Computed values

We ran r²SCAN molecular dynamics on one impact of a neutral 14.3 eV Xe atom on bare Pt(111) (incident at 45° from the normal, on a line that passes 1.30 Å from Pt at the top and 0.93 Å from Pt at the top, slab at 0 K, depths below the host's highest atom, negative above it) (remark: one trajectory, not a mean) and found that its E_kin of the projectile at 1.3 fs is 14.35 eV, its E_kin of the projectile at 16.5 fs is 14.38 eV, its E_kin of the projectile at 30.6 fs is 14.41 eV, its E_kin of the projectile at 44.8 fs is 14.32 eV, its E_kin of the projectile at 59 fs is 13.89 eV and its E_kin of the projectile at 73.6 fs is 12.56 eV.